Formula	Symmetry	System	Method	μ_p (∥ strained plane, avg., 300 K) [cm²/Vs]
TiSiC2	P-4m2	biaxially strained by -2.4% in the (110) plane	PBEsol on HSE06 bands + spin-orbit coupling	119.5